SCAN run on hexagonal AlN (P63/mmc), started as NiAs type finished: relative energy vs. the wurtzite polymorph = 332.2 meV per atom
PBEsol run on trigonal Sr2GeCrO6 (P-3m1) finished: minimum optical phonon frequency ω_min at the Γ point (imaginary modes negative) = -73.11 1/cm